Calculated properties

crystal & symmetry & method & remark & volume per atom [Å³/atom] \\
\hline
PdPtGe & P-62m, No. 189 & PBEsol & - & 15 \\
Al14PtNi & Cmmm, No. 65 & r²SCAN & - & 15 \\
GaAlNP & R3m & MACE-MPA-0 (machine-learned potential) & - & 16 \\
InAl5P5As & R3, No. 146 & PBE & - & 22 \\
Hg2PbSeTe2 & Cm, No. 8 & PET-MAD-S 1.6 (machine-learned potential) & - & 34 \\
Rh2NiPtPb8 & P422 & LDA & - & 21 \\
ordered Al0.75Ga0.25P & P-43m, No. 215 & PBE+D4 & - & 20 \\
GeTiO4 & P321 & optB88-vdW & doubtful: the cell isn't fully relaxed & 19 \\
RuFeBi2O6 & R3, No. 146 & PET-OMat-S (machine-learned potential) & - & 13 \\
Sn2Hf4SiGeO16 & P-4m2, No. 115 & PBE & - & 12 \\
PdTiSi2 & P2_1/m, No. 11 & WC & - & 15 \\
WMo2Hf3N6 & P3, No. 143 & PBEsol & - & 11 \\
Ga3AlP4 & Cm & PET-OMAD-S (machine-learned potential) & - & 20 \\
B20 GaPt & - & MACE-MPA-0 (machine-learned potential) & - & 15 \\
CoHfB & P-62m, No. 189 & PBEsol & - & 11 \\
2H-WSSe & - & r²SCAN+rVV10 & - & 19 \\